Calculated properties

Mg3VRh4 in R-3m, Fe substituting for Rh (next to 7 Mg, 6 Rh and 1 V), 1 in 16 by DFT-HSE06 => density of electronic states g(E) within roughly 0.4 eV on either side of the Fermi level 0.363 states/eV per atom
Be2Hf in Cmmm by DFT-HSE06 => density of electronic states g(E) within roughly 0.4 eV on either side of the Fermi level 0.430 states/eV per atom
FeNi6Ge in P4/mmm, neutral nickel vacancy (next to 4 Fe and 8 Ni), supercell of 32 atoms by r2SCAN+rVV10 => density of electronic states g(E) within roughly 0.4 eV on either side of the Fermi level 0.579 states/eV per atom, spin polarization around the Fermi energy -43.57 %, net μ_spin per cell 24.34 Bohr magnetons, largest single-site spin moment (m_max) 3.264 Bohr magnetons
Y3PdAl5 in P31m, neutral aluminum vacancy (6-fold site), supercell of 27 atoms by TPSS => density of electronic states g(E) within roughly 0.4 eV on either side of the Fermi level 0.434 states/eV per atom
TiHfTaSe6 in P3m1, neutral tantalum self-interstitial, supercell of 36 atoms by r2SCAN+D3(BJ) => density of electronic states g(E) within roughly 0.4 eV on either side of the Fermi level 0.409 states/eV per atom
Pt9ZnSn2 in P4/mmm, neutral tin antisite on the platinum site (site 4 of 4), supercell of 24 atoms by SCAN+rVV10 => density of electronic states g(E) within roughly 0.4 eV on either side of the Fermi level 0.299 states/eV per atom
TiMo3Te8 in Pmm2, neutral molybdenum antisite on the tellurium site (site 4 of 4), supercell of 24 atoms by DFT-HSE06 => density of electronic states g(E) within roughly 0.4 eV on either side of the Fermi level 0.323 states/eV per atom
Hf2TiSe4Te2 in C2/m, substitutional yttrium impurity at the hafnium site, 1 in every 6 substituted by rev-vdW-DF2 => density of electronic states g(E) within roughly 0.4 eV on either side of the Fermi level 0.287 states/eV per atom
PuAl3 in R-3m by DFT-PBEsol (remark: not the ground state) => density of electronic states g(E) within roughly 0.4 eV on either side of the Fermi level 1.671 states/eV per atom, spin polarization around the Fermi energy 72.41 %, largest single-site spin moment (m_max) 4.802 Bohr magnetons
MnAg7AuCu2 in Cm by vdW-DF2 => density of electronic states g(E) within roughly 0.4 eV on either side of the Fermi level 0.329 states/eV per atom, spin polarization around the Fermi energy -18.13 %, largest single-site spin moment (m_max) 3.766 Bohr magnetons
Y2Ni2Si in C2/m by DFT-r2SCAN => density of electronic states g(E) within roughly 0.4 eV on either side of the Fermi level 0.650 states/eV per atom
4Hb-TaSe2 in P63/mmc, Br substituting for Se (site 2 of 2), 1 in 32 by rVV10 (remark: doubtful: the cell isn't fully relaxed) => density of electronic states g(E) within roughly 0.4 eV on either side of the Fermi level 0.531 states/eV per atom